crystal	space group	system	functional	remark	result
fully OH- and H-capped GaAs(110), with one OH atop each uppermost Ga and one H atop each uppermost As	-	etch step *Ga + *OH + HCl(g) + H2O(g) → *Ga-Cl + H2O(g) + H2O(g) (HCl turning OH into H2O, with H2O as the proton's relay), surface unit cell of 1.35 nm²	r²SCAN+rVV10	the surface is metastable, as it has a lower form	zero-point correction to the co-adsorption energy of both molecules before reaction 0.17 eV; ZPE correction to the reaction energy (separated reactants → separated products) 0.08 eV
bare (110) surface of NiAl	-	ordered monolayer of the thiol C18H38S (R-SH → RS* + ½ H2, R = octadecyl), coverage 3.46 molecules nm⁻², 2 per surface cell	optB88-vdW on rev-vdW-DF2 geometries	this kind of calculation missed its lab check; such changes were mostly too negative; noisy by about 0.05 eV	change in work function after coating (Δφ) -1.26 eV
zinc-blende GaP	F-43m	Hf on Ga's site, in its lowest form at each charge	HSE06	not checked against measurements	defect level E(+1/0) − Ev, hydrostatic strain with ΔV/V₀ = -1.5% 1.537 eV; defect level E(+1/0) − Ev, hydrostatic strain with ΔV/V₀ = +1.5% 1.557 eV; charge transition level ε(+1/0) relative to the VBM at -2% biaxial strain in the (001) plane, most favorable defect orientation 1.376 eV; charge transition level ε(+1/0) relative to the VBM at +2% biaxial strain in the (001) plane, most favorable defect orientation 1.357 eV; Fermi level above EV at which the stable charge state changes between +1 and 0, for the lowest-energy defect orientation at -1% strain under uniaxial stress along [110] 1.466 eV; Fermi level above EV at which the stable charge state changes between +1 and 0, for the lowest-energy defect orientation at +1% strain under uniaxial stress along [110] 1.504 eV
aqueous cleavage of the Si-O bond of Si(CH3)2-O in the ring Si(CH3)2O(SiH2O)3 (a cluster model of a low-k organosilicate) by HF	-	plus 3 explicit H2O, etchant conc. 1 M, proceeding associatively	PBE0-D3(BJ)/SMD//B3LYP-D4	this method missed its lab check	G_rel of the reactant complex (RC) at 25 °C, with the infinitely separated reactants set to zero 30.2 kJ/mol; ΔG(INT) vs. separated reactants (adduct, 25 °C) 99.0 kJ/mol; ΔGPC relative to isolated reactants (T = 25 °C) 19.8 kJ/mol
ordered inverse spinel O4SnZn2	P4122, #91	rhenium replacing zinc, at the 4a Wyckoff position with 6 O nearest neighbours, average distance 2.13 Å	DD-RSH-CAM	-	full width at half maximum of the emission band at room temperature for electron capture at charge +3 0.74 eV
cubic ordered Ga0.75Al0.25P	P-43m, #215	titanium replacing gallium, atomically ordered alloy, growth limit most favourable to defect formation, titanium and gallium chemical potentials of -1.6 and 0 eV, respectively, measured from the elements	r²SCAN with HSE06 band edges	not checked against measurements	defect formation energy ΔHD,q (q = +1, EF = EV) 1.11 eV; defect formation energy ΔHD,q (q = 0, EF = EV) 2.04 eV; defect formation energy ΔHD,q (q = -1, EF = EV) 3.79 eV; defect formation energy with EF halfway between the VBM and CBM 2.04 eV
RuAl(110)-supported Zn_5 cluster (bare support)	-	lowest-energy structure found, unreacted with the surface	r²SCAN+rVV10	this method missed its lab check; a larger cell may hold a lower, longer shape; the program warned about an electronic state; the slab's magnetism may be an artefact	detachment energy of one atom to an isolated adatom 0.38 eV
a-SiO2 (free OH areal density 1.4 nm⁻²)	-	one impact of a neutral 50 eV Ar atom, θ = 30°, impact parameters 1.65 Å to O at 0.6 Å below the top and 1.90 Å to Si at 1.2 Å below the top, T = 0 K, depth z positive into the slab from the highest host atom, z < 0 above it	r²SCAN molecular dynamics	one trajectory, not a mean; a learned potential made the glass	shortest projectile–atom distance in the 348.5 fs snapshot 3.54 Å
cubic Ni3Si	Pm-3m, #221	copper replacing nickel	r2SCAN	-	q_Bader(Cu) -0.02 e; atomic magnetic moment of copper 0 μ_B; defect relaxation volume 1.1 Å3; minimum Cu-Ni distance 2.44 Å; minimum Cu-Si distance 2.50 Å
pre-reactive complex for the protonolysis reaction SiBr2(NH2)2 + NH3 → SiBr(NH2)3 + HBr in the gas phase	-	spin singlet	PBE0-D3(BJ)//ωB97X-D3(BJ)	not checked against measurements	enthalpy relative to the separated reactants at 298 K -27.3 kJ/mol
polar orthorhombic (Pca21) ZrO2 with Nd on 6.25% of the cation sites and compensating vacancies on 1.56% of the O sites	-	clamped to the polar phase's (111) plane at -2% biaxial strain, in its own lowest orientation, one quasi-random Zr30Nd2O63 cell	PBEsol	not checked against measurements	shortest axis of the pseudocubic unit cell 5.063 Å; intermediate axis length of the pseudocubic unit cell 5.095 Å; maximum pseudocubic lattice parameter 5.231 Å
interstitial H near the interface of HfO2 on In-terminated InP(001)	-	4.3 Å into the amorphous HfO2 from interface 1, the upper cation-terminated (001) face of InP against HfO2, bonded to 1 O at charge +1, bonded to 3 Hf at charge -1, Fermi level at the VBM of InP, against H2 molecules	r2SCAN	one site in one model; includes a wider rearrangement of the stack; not checked against measurements	ΔHf (q = +1) -1.31 eV
H2O2* dissociation to OOH* + H* on CH2CHCH2/Ir(111) with 2.9 CH2CHCH2 species/nm²	-	1.03 nm² surface supercell	harmonic transition-state theory on r²SCAN+rVV10//rev-vdW-DF2	the same calculation in rev-vdW-DF2 missed its lab check on clean surfaces' barriers	log10 kf(200 °C) in s⁻¹ 8.5; log10 kf(300 °C) in s⁻¹ 9.1; log10 kf(400 °C) in s⁻¹ 9.5
wurtzite ZnO, clean (10-10) surface	-	ordered monolayer of the carboxylic acid C7H5F9O2 (R-COOH → RCOO* + H*, R = 1H,1H,2H,2H-perfluorohexyl, H* on a surface anion), coverage 2.39 molecules nm⁻², 2 per surface cell	BEEF-vdW on rev-vdW-DF2 geometries	not checked against measurements	reaction energy per molecule relative to the uncoated surface and gas-phase molecules (negative = favorable) -2.65 eV
β-Si3N4 (10-10) facet functionalized with NH2 at 4.5/nm² and NH at 4.5/nm²	-	Cl atom (bonded to Si; one of 2 alike) of intact adsorbed SiH2Cl2, adsorption density 0.76 nm⁻²	r²SCAN ΔSCF on r²SCAN+rVV10 geometries	its lab check passed, but had no case like this	binding energy Eb of the chlorine 2p3/2 level with respect to the vacuum level of the surface without adsorbates (calibrated to one measured line) 202.20 eV
(001) silicon with HfO2 over an interlayer of SiO2	-	O atom (bonded to 2 Si at 1.60 to 1.65 Å with an angle of 154°; 2.5 Å from the defect's centre; at the Si/SiO2 interface at the channel's upper face) at interstitial H (charge +1; 0.9 Å into the Si from the Si/SiO2 interface at the channel's upper face) in a stack	HSE06 ΔSCF	atoms' shifts narrowly missed their lab check; one small model of the interface	O 1s XPS chemical shift from the mean line inside the amorphous SiO2 on the top face of the channel in the defect-free stack -0.06 eV
vapor-phase conversion of WBr5 and SiH2Cl2 into WBr4Cl and SiH2BrCl by exchange of ligands	-	-	ωB97X-D3(BJ)	-	W–Br bond distance (reacting bond, first reactant) 2.39 Å; Mayer bond order of the reacting W-Br bond in the first reactant 1.20; atomic charge of W in the first reactant from Hirshfeld population analysis 0.39 e; reacting Si-Cl bond distance in reactant 2 2.04 Å; MBO(Si–Cl) for the reacting bond in the second reactant 1.18; q_Hirshfeld(Si) in reactant 2 0.35 e
SF6 adsorbed on bare hexagonal La2O3(0001)	-	coverage 0.83 per nm², reacted: split into SF4 (on La) and 2 × F (on La), 2 S-F bonds opened	HSE06-D3//r²SCAN+rVV10	not checked against measurements; other products may be lower	reactive adsorption energy from the gas (negative if exothermic) -1.36 eV
clean Pt(111)	-	surface Pt atom (bonded to 9 Pt, and to Cl of the adsorbate; 0.1 Å above the adsorbate-free surface's top heavy atom) beside intact adsorbed SiMe3Cl, adsorption density 0.94 nm⁻²	RPBE ΔSCF on r²SCAN+rVV10 geometries	its lab check passed, but had no case like this; at best metastable, as a reacted form is lower	EB(Pt 4f7/2) (EF = 0, calibrated to one experimental line) 70.84 eV; Pt 4f7/2 chemical shift referenced to the substrate's own Pt 4f7/2 line -0.22 eV
cubic Al2Au	Fm-3m, #225	beryllium replacing aluminum, chemical potentials bounded by the elemental phases or spontaneous vacancy formation, competing compounds not considered	RPBE on r²SCAN geometries	not checked against measurements	Be impurity formation energy in the Au-rich limit, referenced to bulk Be 0.23 eV; Be impurity formation energy in the Al-rich limit, referenced to bulk Be 0.85 eV
monoclinic ZrO2	P21/c	C on O's site next to Si on Zr's site, charge -2, at a 4-fold site of O, C1 symmetry, local vibrational mode: the highest of 2, shared by the defect's Si and C	PBEsol at r²SCAN's lattice	its lab check passed, but had no case like this; the structure may be metastable in r2SCAN	harmonic wavenumber 845 cm⁻¹
orthorhombic NiSi	Pnma, #62	arsenic–oxygen pair, where arsenic replaces silicon and oxygen is displaced from the center of a vacant nickel site,, MnP-type structure, 96-site supercell	RPBE on rescaled r²SCAN geometries	not checked against measurements; may include binding to the vacancy beside O	binding energy (most stable structure identified, positive for attraction and negative for repulsion) 0.482 eV
otherwise H-passivated cubic (3C) SiC(001)-2×1	-	band of the bend of SiH bonded to two C and Si (the lower in wavenumber of 2 such; one mode per cell) beside the reacting site before the step C2H2(g) → C2H2* (at the two atoms of one dimer (bare Si and bare Si)), 1.5 nm² supercell	PBEsol	not checked against measurements; less sure, as it couples to atoms that were held; rough, from few k-points	integrated IR absorption intensity per cell, summed over both in-plane polarisations 330 km/mol
CF4* → CF3* + F* on Co(0001)	-	-	rev-vdW-DF2	not checked against measurements	reaction energy relative to isolated adsorbed species, without coadsorbate interactions -0.47 eV
Si3Ge (P-4m2) with Mg on 2.08% of the Si sites (7.5×10²⁰ cm⁻³)	-	ordered alloy, periodic array of neutral dopants, site beside 2 Si and 2 Ge, at the undoped r2SCAN lattice, site symmetry mm2, no spin-orbit coupling	LAK on r²SCAN geometries	not checked against measurements; its carriers are neither clearly free nor bound; the valence band edge is ill-defined	shift on doping of the fourth-lowest level into which the valence band edge splits (minority spin) 0.453 eV; spectral weight of the fourth-lowest level into which the valence band edge splits (minority spin) 30 %
amorphous indium-zinc oxide (1:3 In:Zn)	-	O atom (bonded to 3 Zn; 3.95 Å from the defect) at interstitial H (charge +1; as a hydroxyl; nearest metals Zn at 2.2 Å, Zn at 2.3 Å, Zn at 2.5 Å, Zn at 2.7 Å and Zn at 2.7 Å)	LAK on r²SCAN geometries	such values missed their lab check; a learned potential made the glass	C_Q (e²qQ/h) of ¹⁷O 3.11 MHz
Σ83 (735)[11-2] symmetric tilt grain boundary in rock-salt ZrN	-	-	RPBE	not checked against measurements	ideal work of separation 2.18 J m⁻²
SiH3 adsorbed on Rh(211) precovered with hexafluoroacetylacetonate at 1.7 per nm²	-	1.78 nm² cell, hfac: hexafluoroacetylacetonate	rev-vdW-DF2	this method missed its lab check on clean surfaces; an adsorbed state may be short-lived; a bond is so stretched that an adsorbate may be little more than its pieces; the layer has a lower arrangement that the search missed; the search may have missed a lower arrangement of the layer; the clean surface's cell may differ in width	change in adsorption energy relative to the clean surface (positive = weaker binding) 0.05 eV
surface reaction HCOOH_ads → CHOH_ads + O_ads on Mo(110) with 5.3 × 10¹⁴ cm⁻² of preadsorbed I	-	1.12 nm² surface supercell	r²SCAN+rVV10//rev-vdW-DF2	not checked against measurements	reaction energy relative to isolated adsorbed species, without coadsorbate interactions -1.07 eV
the third transition state in the aqueous cleavage of the Si-O bond of SiF3-OZr(OH)3 (a cluster model of a silicate of Zr) by HF	-	3 further explicit waters, etchant at 1 mol/L, associative path; at this point: Si-O forms	ωB97M-V/SMD//B3LYP-D4	-	Si-O WBO (bond to leaving group) 0.60; intrinsic atomic orbital (IAO) charge on the Si center 2.05 e; IAO atomic charge on the departing O atom -0.83 e; WBI of the forming Si–O bond 0.06
Si	-	substitutional gold atom paired with a substitutional tellurium atom, charge +1, spin 1, about C3v symmetry, nucleus: Si with 4 Si at 2.35 to 2.36 Å, 7.71 Å from the atom with the most spin, mean of 6 alike	DD-PBE0 on HSE06 geometries	the ground state is unsure; the isotropic part lacks core polarization	isotropic ²⁹Si hyperfine parameter A_iso -3.28 MHz; ²⁹Si anisotropic HFCC A_aniso (A∥ = A_iso + 2A_aniso) -1.09 MHz
amorphous gallium-zinc oxide (5:1 Ga:Zn)	-	O atom (bonded to 2 Ga and 1 Zn; 3.80 Å from the defect) at an O vacancy with one H 2.4 Å away (charge -1; as H on metal; the missing O was bonded to 2 Ga and 1 Zn; the metals nearest to the vacant site are Ga at 1.5 Å, Zn at 1.7 Å, Ga at 2.1 Å, Ga at 2.6 Å and Ga at 2.9 Å)	r2SCAN	such values missed their lab check; a learned potential made the glass; metals trap two of the electrons	C_Q (e²qQ/h) of ¹⁷O 5.17 MHz; asymmetry parameter η of the electric field gradient tensor 0.60